Calculated properties

Within r2SCAN, a (101) film of Fe2Co2Pd (about 11 Å thick (on the ordered crystal's own axes)) is found to have a DOS near E_F (about ±0.2 eV) of 0.589 states/eV per atom, a near-E_F spin polarization of -57.13 % and a max. atomic spin moment m_s of 3.162 Bohr magnetons.
Sr2Ag2ZrSe3S2 in No. 12 was studied in HSE06, where its V/N equals 24 Å³/atom.
Within r²SCAN+SOC, Mo replacing Sc in Sc2AsS in No. 166 (1/14 substitution) is found to have a DOS near E_F (about ±0.4 eV) of 0.359 states/eV per atom.
Ga replacing Zn in Ba2CuZnO4 in No. 123 (1/4 substitution) was studied in optPBE-vdW, where its DOS near E_F (about ±0.4 eV) equals 0.200 states/eV per atom.